Calculated properties

DFT-HSE06 gives a Cd_Al center in Sc₃RhAl₃Si₂ (scandium rhodium aluminum silicide) (P6̄2m, No. 189) (1 in 9) a substitution energy of 0.95 eV.